Within PBE+D3(BJ), WMoSe4 (Pmma, orthorhombic) (remark: without LO-TO splitting) is found to have a maximum zone-center phonon frequency (no LO-TO splitting) of 339 cm⁻¹.